- Sr2H3I (space group P-3m1, trigonal): r2SCAN+rVV10 energy of formation -1.04 eV per atom
- Nb2Mo2O11 (space group C2, monoclinic): r2SCAN electronic permittivity 5.00
- K2SnGeSb2 (space group R3m): HSE06 calculated band gap 0.62 eV
- LiPaP2 (space group Pbcn, orthorhombic): r2SCAN net moment 0.00 μB per atom
- TaOCl2 (space group C2/m, monoclinic): r2SCAN static permittivity 25.3
- Be2PtSe3 (space group P-4m2), temperature: 300: Boltzmann equation in PET-MAD, on a structure that the potential relaxed and DFT didn't share of the lattice thermal conductivity that is tunnelling between modes at 300 K by the Boltzmann equation in a learned potential 0.0 %, share of the heat-carrying phonons' scattering that is by four-phonon collisions at 300 K by the Boltzmann equation in a learned potential 7 %, free path beyond which half of the heat is carried at 300 K by the Boltzmann equation in a learned potential 85.5 nm
- MgRhSi (space group Pnma, orthorhombic): r2SCAN energy of formation -0.74 eV per atom
- LuRu2Si2 (space group I4/mmm, tetragonal): PET-OMat rise of pressure for each kelvin at fixed volume and 300 K by a learned potential 3.88 MPa/K
- KAsS2 (space group C2/c): r2SCAN volume 28.6 Å³ per atom
- Ba2NI (space group P-3m1, trigonal): r2SCAN electronic permittivity by r2SCAN 5.62
- Li2PdSe2 (space group Cmc21, orthorhombic): r2SCAN+rVV10 volume 18.3 Å³ per atom
- TaNbO2Cl4 (space group Cm, monoclinic): r2SCAN+rVV10 (remark: without LO-TO splitting) top optical phonon 450 cm⁻¹